DFT results

Task: estimate the PET-OMAD-S (machine-learned potential) result for the (010) facet of monoclinic C1 La1 O1 in No. 12 (5.9-Å-thick slab).
Answer: surface formation energy 0.7 J/m²

Task: estimate the GGA-PBEsol result for rhombohedral Bi2 Sb1 Te1 in No. 166.
Answer: bulk modulus B 55 GPa

Task: estimate the HSE12 result for a neutral Sn-site vacancy (V_Sn) (11-fold site) in monoclinic Au3 Ca2 Sn2 in No. 12 (42 atoms/cell).
Answer: density of states within about 0.4 eV of the Fermi energy 0.278 states/eV per atom

Task: estimate the SOGGA result for a neutral Co antisite on the La site (Co_La) in tetragonal As4 Co3 La2 Pt1 in No. 115 (30-atom supercell, referenced to the pure elements) (remark: doubtful: it includes the strain energy of another functional's geometry).
Answer: E_form 5.9 eV

Task: estimate the v2-sregTM result for the (11-20) facet of rhombohedral Fe1 Ge2 Y1 in No. 166 (8.0-Å-thick slab) (remark: not the ground state; doubtful).
Answer: WF 4.1 eV

Task: estimate the MACE-MPA-0 (machine-learned potential) result for the (110) facet of cubic Cu1 Ga1 Hf1 Sc1 in No. 216 (4.6-Å-thick slab).
Answer: surface formation energy 1.3 J/m²

Task: estimate the HSE result for P substituting for S (P_S) (3-fold site) in a sheet of Pd3 S8 V2 (3.12% P-doped).
Answer: largest local magnetic moment (spin contribution) 0.477 μB

Q: What does r²SCAN give for Se substituting for Te (Se_Te) in monoclinic O5 Pd1 Te2 in No. 15 (1/8 substitution)?
A: The substitutional energy is 0.7 eV.

Task: estimate the GAM result for a neutral Ti vacancy in MnTiF6 in R-3 (32-atom cell).
Answer: calculated maximum gap around the Fermi energy 1.414 eV and calculated electronic gap between occupied and empty levels 0.000 eV

Task: estimate the r²SCAN result for Ba2NiBiO6 in I4/mmm (remark: doubtful).
Answer: density of states within about 0.4 eV of the Fermi energy 0.210 states/eV per atom

Q: What does r²SCAN+SOC give for a neutral vanadium-site vacancy (v_V) (6-fold site) in trigonal C2 Ta1 V1 in No. 143 (36 atoms/cell)?
A: The density of states within about 0.4 eV of the Fermi energy is 0.357 states/eV per atom.

Task: estimate the SCAN result for Ca4MgS5 in Immm.
Answer: calculated VBM–CBM gap 3.0 eV